Calculated properties

DFT-LDA predicts that an Y atom occupying a Cd lattice site (YCd) in rock-salt CdSe (1 in 16) has a density of states within about 0.4 eV of the Fermi energy of 0.065 states/eV per atom.
HSEsol predicts that a neutral Yb vacancy (VYb) (site 3 of 3) in orthorhombic Ag<sub>3</sub>Yb<sub>5</sub> (space group Fmmm) (32-atom cell) has a density of states within about 0.4 eV of the Fermi energy of 0.515 states/eV per atom.
r2SCAN meta-GGA gives a neutral S vacancy (VS) in rhombohedral Sn<sub>2</sub>CuSeS<sub>3</sub> (space group R-3m) (28-atom cell) a density of states within about 0.4 eV of the Fermi energy of 0.253 states/eV per atom.
HSE06+D3(BJ) gives a Sn atom occupying a Te lattice site (SnTe) in 1T-NbTe<sub>2</sub> (space group P-3m1) (25% Sn) a density of states within about 0.4 eV of the Fermi energy of 0.467 states/eV per atom.
DFT (PBEsol) gives θ-Ga<sub>2</sub>Cu a density of states within about 0.4 eV of the Fermi energy of 0.263 states/eV per atom.
r2SCAN+rVV10 gives hexagonal La<sub>5</sub>Si<sub>3</sub>O (space group P6<sub>3</sub>/mcm) a density of states within about 0.4 eV of the Fermi energy of 0.536 states/eV per atom.
vdW-DF3-opt2 gives Ga substituting for Sn in Ba3Rh4Sn4 (space group I-42m) (1 in 12) a density of states within about 0.4 eV of the Fermi energy of 0.591 states/eV per atom.
DFT-LDA predicts that an I atom occupying a Te lattice site (ITe) in tetragonal Pd<sub>5</sub>ScTe (space group P4/mmm) (1 in 4) has a density of states within about 0.4 eV of the Fermi energy of 0.425 states/eV per atom.
GFN1-xTB (tight binding) predicts that a neutral Si vacancy (VSi) (site 4 of 5) in triclinic SnSi<sub>5</sub>C<sub>2</sub>Ge<sub>4</sub> (space group P1) (24-atom cell) has a density of states within about 0.4 eV of the Fermi energy of 0.180 states/eV per atom.
r2SCAN meta-GGA gives a Li atom occupying a W lattice site (LiW) in hexagonal Al<sub>5</sub>W (space group P6<sub>3</sub>22) (1 in 8) a density of states within about 0.4 eV of the Fermi energy of 0.229 states/eV per atom.
r2SCAN-L gives Ta2Ti3WRu6 (space group Immm) a density of states within about 0.4 eV of the Fermi energy of 0.695 states/eV per atom.
r2SCAN meta-GGA predicts that a neutral Cu vacancy (VCu) (next to 1 Cu and 11 Pd) in orthorhombic Cu<sub>3</sub>Pd<sub>13</sub> (space group Amm2) (32-atom cell) has a density of states within about 0.4 eV of the Fermi energy of 1.413 states/eV per atom.